Computed values

the study of doping limits (r2SCAN, against HSE06's band edges) gives Ge3 N8 Si3 (space group P-6, #174) a VBM-referenced Fermi energy at the hole-doping limit of 0.15 eV and an n-type Fermi-level pinning position below the conduction band edge of 0.38 eV.

the study of doping limits (r2SCAN, against HSE06's band edges) gives Ga1 Lu1 O13 Sn4 Zr1 (space group C2/m, #12) a VBM-referenced Fermi energy at the hole-doping limit of 2.58 eV and an n-type Fermi-level pinning position below the conduction band edge of -0.38 eV.

the study of doping limits (r2SCAN, against HSE06's band edges) gives cubic barium metastannate a VBM-referenced Fermi energy at the hole-doping limit of 0.75 eV and an n-type Fermi-level pinning position below the conduction band edge of -1.79 eV.

the study of doping limits (r2SCAN, against HSE06's band edges) predicts that Ag2 Ga3 Mg1 Na1 S8 Zn1 (space group P2, #3) has a VBM-referenced Fermi energy at the hole-doping limit of 0.86 eV, an n-type Fermi-level pinning position below the conduction band edge of 1.18 eV and a minimum of the electron and hole doping limits of 0.86 eV.